Simulation summary

1. amorphous InGaZnO₄, In atom (bonded to 5 O; to 6 O without the defect; 3.27 Å from the defect) at an O vacancy holding one H (charge -1; as H on metal; the missing O was bonded to 2 In and 1 Zn; nearest metals In at 1.9 Å, Zn at 2.2 Å, In at 2.2 Å, Ga at 3.3 Å and Ga at 3.6 Å): LAK on r²SCAN geometries (remark: such values missed their lab check, which had only other elements; a learned potential made the glass; it may ionize in a larger cell; metals trap two of the electrons, and in HSE06 such forms are almost never as stable as charge +1; includes a lasting rearrangement of the glass) ¹¹⁵In quadrupolar coupling constant C_Q -174 MHz
2. amorphous In₂O₃, In atom (bonded to 6 O; 2.66 Å from the defect) (the higher in coupling of 2 such) at an O vacancy holding two H (charge +2; as one H on metal and a hydroxyl; the missing O was bonded to 4 In; nearest metals In at 2.0 Å, In at 2.3 Å, In at 2.4 Å, In at 3.0 Å and In at 3.7 Å): LAK on r²SCAN geometries (remark: such values missed their lab check, which had only other elements; a learned potential made the glass) ¹¹⁵In quadrupolar coupling constant C_Q 217 MHz